DFT results

According to PBEsol, a neutral Ir(Ge) center (site 1 of 2) in SrLaIr4Ge4 (P4/mmm) (30 atoms per supercell) has a DOS near E_F (about ±0.4 eV) of 0.410 states/eV per atom.

At the r2SCAN level, MgCr5Te3Se5 (Cm) (remark: doubtful: the average over energy may be far from the value at the Fermi level itself, and can even change the other way) shows a DOS near E_F (about ±0.4 eV) of 0.175 states/eV per atom.

At the vdW-DF2 level, a neutral H interstitial in Ta5TiC5Si (Cm) (36-atom cell) shows a DOS near E_F (about ±0.4 eV) of 0.335 states/eV per atom.

According to HSE06, a Zr(Nb) center in NbPd2 (Immm) (1 out of 9) has a DOS near E_F (about ±0.4 eV) of 0.487 states/eV per atom.

According to r2SCAN, Hf7NbRh2Zn2 (Cm) (dopants on nearby sites) has a DOS near E_F (about ±0.4 eV) of 0.605 states/eV per atom.

According to r2SCAN, a Cr(Fe) center in MgFeC2O6 (R-3) (1 out of 4) has a DOS near E_F (about ±0.4 eV) of 0.200 states/eV per atom, a spin polarization P close to the Fermi level of -29.83 %, a net μ_spin per cell of 15.96 μB and a maximum atom-resolved spin moment of 3.582 μB.

At the r2SCAN+SOC level, a neutral V(Cs) center in Cs2NaNbOF5 (I4mm) (30 atoms per supercell) (remark: doubtful: the average over energy may be far from the value at the Fermi level itself, and can even change the other way) shows a DOS near E_F (about ±0.4 eV) of 0.289 states/eV per atom.

According to HSE03, a neutral V(Al) center (site 3 of 3) in Y2TiPt3Al4 (P-4m2) (30 atoms per supercell) has a DOS near E_F (about ±0.4 eV) of 0.591 states/eV per atom.